Calculated properties

When AmAlTeO₆ (P-31c) is calculated with HSE, the computed least direct gap is 3.33 eV.